Simulation summary

monoclinic LaS₆Sb₃ in Pc by r2SCAN+D4 -> net magnetic moment 0.00 μB per atom
rhombohedral KPt₄Th in R32 by r2SCAN -> volume 23.8 Å³ per atom